Task: estimate the LAK on r²SCAN geometries result for an In atom (bonded to 5 O; 3.65 Å from the defect) at interstitial H (charge +1; as a hydroxyl; nearest metals Ga at 2.6 Å, In at 2.8 Å, Ga at 2.9 Å, Zn at 3.0 Å and Zn at 3.4 Å) in low-density amorphous InGaZnO4 (4.75 g/cm³) (remark: such values missed their lab check, which had only other elements; a learned potential made the glass; the sign means little, as η is near 1).
Answer: nuclear quadrupole interaction constant C_Q(¹¹⁵In) 265 MHz

Task: estimate the GGA-PBEsol result for the band of the O-H stretch of hydrogen-bonded OH bonded to Si (the 2nd highest in wavenumber of 3 such; one mode per cell) at the reacting site before the step O-H* + SiMe3Cl → O-SiMe3* + HCl on amorphous SiO2 with 4.1 OH per nm² (1.5 nm² cell) (remark: not checked against measurements; one small patch, and a learned potential made the glass; rough, from few k-points).
Answer: in-plane IR intensity per cell (x + y) 470 km/mol